First-principles data

In3GaTe2Se2 [P3m1] (-4.5% uniaxial strain along [1-100]) was studied in PET-OMAD-S+D3(BJ) (machine-learned potential), where its minimum optical phonon frequency ω_min at the Γ point (imaginary modes negative) equals 17.97 cm^-1. CuPt-ordered Ga₂PAs (in the unit cell of Al₂PAs) was studied in DFT-LDA, where its minimum optical phonon frequency ω_min at the Γ point (imaginary modes negative) equals 69.24 cm^-1. Within MACE-MPA-0 (machine-learned potential), Sr₂ZrNbO₆ [I4/m, tetragonal] is found to have a minimum optical phonon frequency ω_min at the Γ point (imaginary modes negative) of -72.80 cm^-1. Within SevenNet-l3i5 (machine-learned potential), BaAl₂HfO₆ [P4/mmm, tetragonal] is found to have a minimum optical phonon frequency ω_min at the Γ point (imaginary modes negative) of -202.9 cm^-1. Al2NP [R3m] (+0.75% biaxial strain in the (0001) plane) was studied in DFT (PBE), where its minimum optical phonon frequency ω_min at the Γ point (imaginary modes negative) equals 152.0 cm^-1. Within PET-OMat-S (machine-learned potential), Ba3PBi [P-6m2] is found to have a minimum optical phonon frequency ω_min at the Γ point (imaginary modes negative) of 14.47 cm^-1. Within MACE-MPA-0 (machine-learned potential), Pb2CGe [P3m1] is found to have a minimum optical phonon frequency ω_min at the Γ point (imaginary modes negative) of 27.66 cm^-1. Within r2SCAN meta-GGA, a two-dimensional crystal of NbTeSe is found to have a minimum optical phonon frequency ω_min at the Γ point (imaginary modes negative) of -139.1 cm^-1. Within r2SCAN meta-GGA, Sr₂HfSnO₆ [Fm3̄m, cubic] is found to have a minimum optical phonon frequency ω_min at the Γ point (imaginary modes negative) of -159.1 cm^-1. Within SevenNet-l3i5 (machine-learned potential), Mg4CGe [P4/mmm] is found to have a minimum optical phonon frequency ω_min at the Γ point (imaginary modes negative) of 91.78 cm^-1. Within PET-MAD-S 1.6 (machine-learned potential), VW₃CN₃ [P3m1, trigonal] is found to have a minimum optical phonon frequency ω_min at the Γ point (imaginary modes negative) of 76.07 cm^-1. Pd₃Ni₃GeSi₂ [P6̄, hexagonal] was studied in SevenNet-l3i5 (machine-learned potential), where its minimum optical phonon frequency ω_min at the Γ point (imaginary modes negative) equals 90.73 cm^-1.